an N vacancy with added 2 H near the interface of Si2N2O on Si(001), 0.2 Å into the Si from interface 1 | r2SCAN meta-GGA (remark: one site in one model; the passivant doesn't stay bonded at the defect; this method missed its lab check) | N-H bond length (charge state +1) 1.028 Å | harmonic N-H stretch wavenumber (charge state +1) 3345 cm-1 | anharmonic N-H stretch wavenumber (charge state +1) 3194 cm-1 | harmonic N-D stretch wavenumber (charge state +1) 2444 cm-1 | anharmonic N-D stretch wavenumber (charge state +1) 2363 cm-1